At the r²SCAN level, a (1 0 -2)-oriented surface of CaZrGeO5 (space group P-1) (O-terminated, with O and O beneath) shows a perpendicular relaxation of the outermost oxygen atoms away from the slab's central plane of -0.73 Å.

According to r²SCAN, the (10-10) surface of NiAs-type PtSn (space group P63/mmc) (ending in Sn over 2 Pt) has a perpendicular relaxation of the outermost tin atoms away from the slab's central plane of -0.17 Å.

According to r²SCAN, a (1 1 0)-oriented surface of ZnSO4 (zinc sulfate) (space group Cmcm) (terminated by half a layer of Zn, with O beneath) has a perpendicular relaxation of the outermost zinc atoms away from the slab's central plane of -1.06 Å.

According to r²SCAN, a (10-12)-oriented surface of CaZn2As2 (calcium zinc arsenide) (space group P-3m1) (terminated by half a layer of Ca, with Zn beneath) has a perpendicular relaxation of the outermost calcium atoms away from the slab's central plane of -0.19 Å.

According to r²SCAN, the (100) surface of ScPtAl (space group Pnma) (ending in Sc over Al) has a perpendicular relaxation of the outermost scandium atoms away from the slab's central plane of -0.28 Å.

According to r²SCAN, the (100) surface of Cu3AsS4 (space group P-43m) (ending in half a plane of Cu over 2 S) has a perpendicular relaxation of the outermost copper atoms away from the slab's central plane of -1.05 Å.

According to r²SCAN, a (1 0 0)-oriented surface of D0a NbNi3 (NbNi3-terminated, with NbNi3 beneath) has a perpendicular relaxation of the outermost niobium atoms away from the slab's central plane of -0.07 Å and a perpendicular relaxation of the outermost nickel atoms away from the slab's central plane of -0.05 Å.

At the r²SCAN level, the (101) surface of YbMo2Al4 (space group I4/mmm) (ending in 2 Al over Mo) shows a perpendicular relaxation of the outermost aluminum atoms away from the slab's central plane of 0.02 Å.

According to r²SCAN, the (001) surface of TmTaO4 (space group P2/c) (ending in half a plane of O over half a plane of O and O) has a perpendicular relaxation of the outermost oxygen atoms away from the slab's central plane of -0.33 Å.

At the r²SCAN level, a (0 0 1)-oriented surface of monoclinic hafnium molybdate (space group C2/c) (O-terminated, with O and O beneath) shows a perpendicular relaxation of the outermost oxygen atoms away from the slab's central plane of 0.06 Å.

According to r²SCAN, the (103) surface of CaNi2P2 (space group I4/mmm) (ending in Ni over P) has a perpendicular relaxation of the outermost nickel atoms away from the slab's central plane of -0.35 Å.

According to r²SCAN, a (1 0 0)-oriented surface of LaIrSi (lanthanum iridium silicide) (space group P2_13) (Si-terminated, with La beneath) has a perpendicular relaxation of the outermost silicon atoms away from the slab's central plane of -0.17 Å.

According to r²SCAN, a (1 0 0)-oriented surface of MgB4O7 (magnesium tetraborate) (space group Cmcm) (O-terminated, with B beneath) has a perpendicular relaxation of the outermost oxygen atoms away from the slab's central plane of 0.06 Å.

According to r²SCAN, the (001) surface of FeAl2 (space group Fddd) (ending in FeAl2 over FeAl2) has a perpendicular relaxation of the outermost iron atoms away from the slab's central plane of -0.02 Å and a perpendicular relaxation of the outermost aluminum atoms away from the slab's central plane of 0.13 Å.

At the r²SCAN level, the (0001) surface of CaAl2Ge2 (space group P-3m1) (ending in half a plane of Ca over Ge) shows a perpendicular relaxation of the outermost calcium atoms away from the slab's central plane of -0.43 Å.

At the r²SCAN+U level, the (0001) surface of BaCe(CO3)2F (space group R-3m) (ending in half a plane of Ba over F) shows a perpendicular relaxation of the outermost barium atoms away from the slab's central plane of -0.29 Å.

According to r²SCAN+U, a (0 1 0)-oriented surface of Rb2NaMnO4 (rubidium sodium manganese oxide) (space group P2_1/m) (O-terminated, with Rb2NaMnO2 beneath) has a perpendicular relaxation of the outermost oxygen atoms away from the slab's central plane of -0.30 Å.

At the r²SCAN+rVV10 level, a (1 1 0)-oriented surface of Ca5Sn2As6 (calcium tin arsenide) (space group Pbam) (Ca-terminated, with As, Ca and SnAs2 beneath) shows a perpendicular relaxation of the outermost calcium atoms away from the slab's central plane of -0.37 Å.

At the r²SCAN level, the (100) surface of ZrTa3C4 (space group I4/mmm) (ending in ZrTa3C4 over ZrTa3C4) shows a perpendicular relaxation of the outermost carbon atoms away from the slab's central plane of 0.02 Å, a perpendicular relaxation of the outermost tantalum atoms away from the slab's central plane of -0.17 Å and a perpendicular relaxation of the outermost zirconium atoms away from the slab's central plane of 0.04 Å.

According to r²SCAN, a (0 0 1)-oriented surface of NbSi (niobium silicide) (space group Cmcm) (terminated by half a layer of NbSi, with NbSi beneath) has a perpendicular relaxation of the outermost niobium atoms away from the slab's central plane of -0.40 Å and a perpendicular relaxation of the outermost silicon atoms away from the slab's central plane of 0.05 Å.

According to r²SCAN, a (1 0 0)-oriented surface of ErMoB4 (erbium molybdenum boride) (space group Pbam) (terminated by B (out of ErMoB), with B, ErMo (out of ErMoB) and B beneath) has a perpendicular relaxation of the outermost boron atoms away from the slab's central plane of -0.27 Å.

At the r²SCAN+U level, a (1 1 0)-oriented surface of Rb3CrF7 (rubidium chromium fluoride) (space group P4/mbm) (terminated by half a layer of Rb2F2, with Rb beneath) shows a perpendicular relaxation of the outermost rubidium atoms away from the slab's central plane of -0.42 Å and a perpendicular relaxation of the outermost fluorine atoms away from the slab's central plane of -0.35 Å.

According to r²SCAN, a (1 1 0)-oriented surface of ZnSc2S4 thiospinel (terminated by half a layer of ScS2, with ZnScS2 beneath) has a perpendicular relaxation of the outermost scandium atoms away from the slab's central plane of -0.30 Å.

According to r²SCAN, a (1 1 8)-oriented surface of Sr2Cr3As2O2 (space group I4/mmm) (terminated by half a layer of Cr, with Sr beneath) has a perpendicular relaxation of the outermost chromium atoms away from the slab's central plane of -0.53 Å.

According to r²SCAN+rVV10, a (0 1 0)-oriented surface of Cd(NH3)2B6O10N2H6 (space group Fdd2) (H-terminated, with N beneath) has a perpendicular relaxation of the outermost hydrogen atoms away from the slab's central plane of -0.18 Å.

At the r²SCAN level, a (10-11)-oriented surface of hexagonal gadolinium oxide (space group P-3m1) (terminated by half a layer of O, with Gd beneath) shows a perpendicular relaxation of the outermost oxygen atoms away from the slab's central plane of -0.56 Å.

At the r²SCAN level, a (0 0 1)-oriented surface of Bi3VO7 (bismuth vanadium oxide) (space group P-1) (Bi-terminated, with O beneath) shows a perpendicular relaxation of the outermost bismuth atoms away from the slab's central plane of -0.36 Å.

At the r²SCAN level, a (11-20)-oriented surface of Sc3AlO6 (scandium aluminum oxide) (space group R-3) (terminated by half a layer of Sc, with O beneath) shows a perpendicular relaxation of the outermost scandium atoms away from the slab's central plane of -0.23 Å.

At the r²SCAN level, the (100) surface of PrMoO4Br (space group P-1) (ending in O over O and Br) shows a perpendicular relaxation of the outermost oxygen atoms away from the slab's central plane of -0.09 Å.

According to r²SCAN, a (2 2 1)-oriented surface of Ti8C2N3 (space group C2/m) (Ti8C2N3-terminated, with Ti8C2N3 beneath) has a perpendicular relaxation of the outermost carbon atoms away from the slab's central plane of 0.11 Å and a perpendicular relaxation of the outermost nitrogen atoms away from the slab's central plane of 0.07 Å.

According to r²SCAN, a (1 1 0)-oriented surface of intermetallic Gd2Cu2In (space group P4/mbm) (terminated by half a layer of In, with Gd beneath) has a perpendicular relaxation of the outermost indium atoms away from the slab's central plane of -0.22 Å.

At the r²SCAN level, the (100) surface of Zr4CuP (space group P4/mcc) (ending in half a plane of Cu over Zr) shows a perpendicular relaxation of the outermost copper atoms away from the slab's central plane of -0.07 Å.